| Compound | Functional | Remark | ρ [g/cc] | Young's modulus E [GPa] | Mean coordination number | Average distance between bonded atoms [angstrom] | Energy of formation ΔEf [eV/atom] |
|---|---|---|---|---|---|---|---|
| non-crystalline S41Ge31In18Te10 | r²SCAN+rVV10 | a learned potential made the glass | 4.537 | 36.591 | 3.227 | 2.542 | -0.277 |
| non-crystalline Te49Ge37Ga14 | r²SCAN+rVV10 | a learned potential made the glass | 5.404 | 32.051 | 3.167 | 2.662 | -0.040 |